1. clean ruthenium (0001) surface, reaction PhCOOH → C7H5O2* + H* (by C-H scission; PhCOOH = benzoic acid), 1.01 nm² supercell, gas pressure 10 Pa: transition-state theory on optB88-vdW//r2SCAN+rVV10 (remark: r2SCAN+rVV10 missed its lab check on sticking probabilities; assumes that the H is carried off; with estimated vibrations) log10 of the site-normalised net rate (s⁻¹) at 150 °C, parallel reactions not considered 3.8, log10 of the site-normalised net rate (s⁻¹) at 250 °C, parallel reactions not considered 4.3, log10 of the site-normalised net rate (s⁻¹) at 350 °C, parallel reactions not considered 4.3, log10 of the site-normalised net rate (s⁻¹) at 450 °C, parallel reactions not considered 4.2